Calculated properties

Ti(cyclo[CCHCHCHCH])(CH3)2Cp adsorbed on Si/Ti-terminated C54-TiSi2(131) (axes a < b < c) was studied in rev-vdW-DF2 (remark: this method missed its lab check; an adsorbate's ring lies on the surface, and has nearly left its metal), where its formation energy with Ti(s), CH₄(g) and H₂(g) as reference states equals 9.74 eV.
Within optB88-vdW//rev-vdW-DF2, SiN(C(CH3)(NCH(CH3)2))(CH(CH3)2) adsorbed on Ni/Si-terminated NiSi(010) (axes b < a < c) (remark: the same calculation in rev-vdW-DF2 missed its lab check; the surface itself rearranges) is found to have a formation energy ΔE_f with respect to gaseous CH₄, NH₃, SiH₄ and H₂ of 4.23 eV.
CHCHN adsorbed on Co/Si-terminated CoSi2(110) was studied in RPBE//rev-vdW-DF2 (remark: the same calculation in rev-vdW-DF2 missed its lab check), where its formation energy (gas-phase references: CH₄, NH₃, H₂) equals 2.97 eV.
an O vacancy near the interface of Hf₀.₅Zr₀.₅O₂/SiO₂ on Si(001) (1.0 Å into the amorphous SiO2 from interface 4, the lower (001) face of Si against SiO2, at a site bonded to 2 Si, Fermi level at the VBM of Si, against O2 molecules) was studied in hybrid DFT (HSE06) (remark: one site in one model; not checked against measurements), where its formation energy (q = +1) equals 5.94 eV and its formation energy (q = 0) equals 4.93 eV.
HfNBr3 adsorbed on Hf/N-terminated HfN(100) was studied in r²SCAN+rVV10//rev-vdW-DF2 (remark: the same calculation in rev-vdW-DF2 missed its lab check), where its formation energy taking Hf(s), HBr(g), NH₃(g) and H₂(g) as the reference states equals -9.40 eV.
HCO* on Rh(111) with C5H5 preadsorbed at 1.9 nm⁻² (lateral cell area: 1.57 nm²) was studied in rev-vdW-DF2 (remark: this method missed its lab check on clean surfaces), where its formation energy (gas-phase references: CH₄, H₂O, H₂) equals 1.15 eV.
interstitial H near the interface of ZrO2/SiO2 on Si(001) (1.6 Å into the amorphous ZrO2 from interface 3, the second interface of SiO2 with ZrO2, bonded to 1 O at charge +1, bonded to 2 Zr at charge -1, Fermi level at the VBM of Si, against H2 molecules) was studied in hybrid DFT (HSE06) (remark: one site in one model; not checked against measurements), where its formation energy (q = +1) equals -0.01 eV.
Within HISS, an interstitially incorporated N₂ molecule in amorphous gallium-zinc oxide (Ga:Zn molar ratio of 5:1) (void-adjacent site where it sits as molecular N₂ in charge state 0, neither N bonded to a metal, E_F at the CBM, relative to N₂ gas) (remark: a learned potential made the glass; not checked against measurements; without dispersion; one site in one model) is found to have a defect formation energy, q = 0 of 1.49 eV.
an interstitial H defect in the near-interface region of a SiO₂/4H-SiC(1-100) stack (in a-SiO₂, 5.6 Å from interface 2, nearest neighbours 1 O (q = +1) and 1 O (q = -1), E_F at the top of the 4H-SiC valence band, vs. H₂ molecules) was studied in HISS (remark: one site in one model; not checked against measurements), where its formation energy (q = +1) equals -0.95 eV.
oxygen at an interstitial site near the junction of monoclinic-phase HfO₂(001) and amorphous SiO₂ (2.2 Å into the monoclinic HfO2 from interface 1, bonded to 2 Hf + 1 O at charge +2, bonded to 2 Hf + 1 Si at charge -2, Fermi level at the VBM of monoclinic HfO2, against O2 molecules) was studied in hybrid DFT (HSE06) (remark: one site in one model; the defect moves or rebonds away from this site; not checked against measurements), where its formation energy (q = 0) equals 1.44 eV.
Within r²SCAN+rVV10//rev-vdW-DF2, adsorbed CH₃CHI on Mo(110) with preadsorbed O at 10.7 atoms/nm² (lateral cell area: 1.12 nm²) (remark: the same calculation in rev-vdW-DF2 missed its lab check on clean surfaces; the layer rearranges into a higher form than its reference, and a lower one may exist; an adsorbed state may be short-lived; the layer has a lower arrangement that the search missed) is found to have a formation energy (gas-phase references: CH₄, HI, H₂) of 0.85 eV.
Within r²SCAN+rVV10//rev-vdW-DF2, Rh(CO) adsorbed on Si-terminated MnP-type RhSi(011) (axes b < a < c) precovered with 15.2 Si per nm² (lateral cell area: 1.58 nm²) (remark: the same calculation in rev-vdW-DF2 missed its lab check on clean surfaces) is found to have a formation energy taking Rh(s), CH₄(g), H₂O(g) and H₂(g) as the reference states of 0.39 eV and an E_ads − E_ads(clean surface), positive if weaker of -1.15 eV.
Within r²SCAN+rVV10//rev-vdW-DF2, AlCl₂ adsorbed on Al/Cu-terminated η2-CuAl (001) (b < c < a axis convention) (remark: the same calculation in rev-vdW-DF2 missed its lab check) is found to have a formation energy with Al(s), HCl(g) and H₂(g) as reference states of -3.40 eV.
Within DFT (r2SCAN), In replacing Al near the interface of an amorphous Al₂O₃ layer on amorphous InGa₃Zn₂O₈ (1.4 Å into the amorphous Al2O3 from interface 1, at a site bonded to 4 O, Fermi level at the VBM of amorphous InGa3Zn2O8, against tetragonal In and fcc Al) (remark: one site in one model; not checked against measurements) is found to have a formation energy (q = 0) of 3.61 eV.
Within DFT (r2SCAN), a silicon vacancy close to the Si(001)/Si₃N₄ interface (3.8 Å past interface 1 into silicon, position bonded to 4 Si, electron chemical potential at the Si VBM, atomic chemical potential from Si) (remark: one site in one model; includes a wider rearrangement of the stack; not checked against measurements) is found to have a formation energy (q = +2) of 3.12 eV.
Within rev-vdW-DF2, adsorbed CH₂ on Al-terminated Ni₂Al₃(10-11) (remark: this method missed its lab check) is found to have an E_form using CH₄ gas and H₂ gas as references of 0.23 eV.
SiHI2 adsorbed on Ni-terminated δ-Ni2Si(100) (axes b < a < c) precovered with 22.9 Ni per nm² (lateral cell area: 1.05 nm²) was studied in r²SCAN+rVV10//rev-vdW-DF2 (remark: the same calculation in rev-vdW-DF2 missed its lab check on clean surfaces; may include the slab's own magnetism; an adsorbed state may be short-lived), where its formation energy (gas-phase references: HI, SiH₄, H₂) equals -4.40 eV.
a Si-site vacancy close to the interface of a HfO₂/SiO₂ bilayer on Si(110) (2.7 Å into the Si from interface 4, the lower (110) face of Si against SiO2, at a site bonded to 4 Si, Fermi level at the VBM of Si, against Si) was studied in hybrid DFT (HSE06) (remark: one site in one model; not checked against measurements), where its formation energy (q = -1) equals 3.87 eV and its formation energy (q = -2) equals 4.96 eV.
Within r²SCAN+rVV10//rev-vdW-DF2, CHCHCCHCC adsorbed on Ir(100) (remark: the same calculation in rev-vdW-DF2 missed its lab check) is found to have an E_form using CH₄ gas and H₂ gas as references of 5.75 eV.
W replacing In near the interface of an amorphous HfO₂ layer on amorphous In₃GaZn₂O₈ (0.7 Å into the amorphous In3GaZn2O8 from interface 2, at a site bonded to 6 O, Fermi level at the VBM of amorphous In3GaZn2O8, against bcc W and tetragonal In) was studied in hybrid DFT (HSE06) (remark: one site in one model; a hybrid's energy for a metal is a doubtful reference; not checked against measurements), where its formation energy (q = +1) equals -2.78 eV.
interstitial H in the near-interface region of the Al₂O₃/In₀.₅Ga₀.₅As(110) system (6.0 Å into the amorphous Al2O3 from interface 2, the lower (110) face of In0.5Ga0.5As against Al2O3, bonded to 1 O at charge +1, bonded to 2 Al at charge -1, Fermi level at the VBM of In0.5Ga0.5As, against H2 molecules) was studied in DFT (r2SCAN) (remark: one site in one model; includes a wider rearrangement of the stack; its depth differs with its charge; not checked against measurements), where its formation energy (q = -1) equals 0.25 eV.
an Al vacancy near the interface of Al2O3 on Al0.25Ga0.75N(0001) (4.1 Å into the Al0.25Ga0.75N from interface 2, the N face, (000-1), of Al0.25Ga0.75N against Al2O3, at a site bonded to 4 N, Fermi level at the VBM of Al0.25Ga0.75N, against fcc Al) was studied in DFT (r2SCAN) (remark: one site in one model; a broken-symmetry spin state; not checked against measurements), where its formation energy (q = +1) equals 9.13 eV.
Within hybrid DFT (HSE06), a silicon vacancy close to the Si(001)/Al₂O₃ interface (0.4 Å into the Si from interface 2, the lower (001) face of Si against Al2O3, at a site bonded to 2 O + 2 Si, Fermi level at the VBM of Si, against Si) (remark: one site in one model; includes a wider rearrangement of the stack; not converged with the cell's size; not checked against measurements) is found to have a formation energy (q = 0) of 3.12 eV and a formation energy (q = -1) of 3.68 eV.
Within r²SCAN+rVV10//rev-vdW-DF2, SiH₃ adsorbed on Si-terminated IrSi(011) (axes b < a < c) precovered with 8.9 Cl per nm² (lateral cell area: 1.57 nm²) (remark: the same calculation in rev-vdW-DF2 missed its lab check on clean surfaces) is found to have an E_form using SiH₄ gas and H₂ gas as references of -1.46 eV.